Calculated properties

## K₃Ag₃BiP (R3m, no. 160)
PBEsol results
longitudinal speed of sound in a polycrystal: 2.732 km/s
transverse speed of sound in a polycrystal: 1.419 km/s
elastic Debye temperature: 155.0 K